r2SCAN-L predicts that HfTa4Nb2C7 (space group C2/m, #12) has a density of states within about 0.4 eV of the Fermi level of 0.311 states/eV per atom.
PBEsol gives neutral Va_O in SrAgO2 (space group P4/mmm, #123) (32-atom cell) a density of states within about 0.4 eV of the Fermi level of 0.155 states/eV per atom.
rMS-RPBEl gives neutral Va_In in ZnInNO (space group Pmc21, #26) (32-atom cell) a net spin moment of the cell of 2.951 μB and a largest spin moment on one atom of 0.628 μB.
WC predicts that Nb2CN (space group P3m1, #156) has a density of states within about 0.2 eV of the Fermi level of 0.364 states/eV per atom.
LDA predicts that Cr_Ir in CaIrO3 (space group P6322, #182) (1 in 6) has a density of states within about 0.4 eV of the Fermi level of 0.421 states/eV per atom, a net spin moment of the cell of 0.099 μB and a largest spin moment on one atom of 1.388 μB.
HISS gives Pb2CdSeTe2 (space group P3m1, #156) a calculated band gap of 0.8 eV.
r2SCAN predicts that O_F (3-fold site) in orthorhombic perovskite KMnF3 (space group Pnma, #62) (8.33% O) (remark: not the ground state) has a lattice constant a of 5.783 Å, a lattice constant b of 8.364 Å, a lattice constant c of 5.783 Å, a mean distance from the doped site to its 2 nearest neighbours of 1.871 Å and a change in volume per atom of -4.039 %.
r2SCAN predicts that Mn substituting for Hf in HfTiP (space group P31m) (1 in 9) has a substitution energy of 1.6 eV.